Calculated properties

Task: estimate the LDA result for a Bi-on-Te substitution in AgTeF₆ in P3̄1c (1 out of 4).
Answer: electronic DOS in a window of about ±0.4 eV centered on the Fermi energy 0.186 states/eV per atom

Q: What does HSE06 give for Hf₃RhCoCuAl₃ in P6̄?
A: The electronic DOS in a window of about ±0.4 eV centered on the Fermi energy is 0.266 states/eV per atom.

Q: What does HSE06 give for neutral antisite Rh on the Pt sublattice in MoRh₄Pt₄ in I4/mmm (27-atom supercell)?
A: The electronic DOS in a window of about ±0.4 eV centered on the Fermi energy is 0.710 states/eV per atom.

Q: What does r2SCAN give for a neutral Cu vacancy in Pd₅Au₂Cu in Pbam (32-atom supercell)?
A: The electronic DOS in a window of about ±0.4 eV centered on the Fermi energy is 1.037 states/eV per atom.

Task: estimate the r2SCAN result for ZrGaSe in P4/nmm.
Answer: electronic DOS in a window of about ±0.4 eV centered on the Fermi energy 0.466 states/eV per atom

Task: estimate the PBEsol result for a neutral Mo vacancy in Nb₃Mo in Fm3̄m (32-atom supercell).
Answer: electronic DOS in a window of about ±0.4 eV centered on the Fermi energy 1.102 states/eV per atom

Q: What does r2SCAN give for a neutral Sr vacancy in SrZn3Ga2 in P6/mmm (36-atom cell)?
A: The electronic DOS in a window of about ±0.4 eV centered on the Fermi energy is 0.311 states/eV per atom.

Q: What does PBEsol give for Zr4NbGa3 in I4/mcm?
A: The electronic DOS in a window of about ±0.4 eV centered on the Fermi energy is 0.960 states/eV per atom, the arithmetic mean of the Voigt and Reuss shear moduli is 55.75 GPa, the aggregate Young's modulus Y (VRH) is 146.2 GPa, the stiffness matrix element C11 is 226.5 GPa, the stiffness matrix element C12 is 92.84 GPa and the stiffness matrix element C13 is 79.86 GPa.